First-principles data

SiSeS in Pbcm, #57, Pbcm site ordering, fraction of unlike pairs = 67% by MACE-MPA-0 (machine-learned potential) (remark: doubtful: it includes the strain energy of another functional's geometry) => energy relative to the Pbcm order with 33% unlike pairs -3.370 meV/atom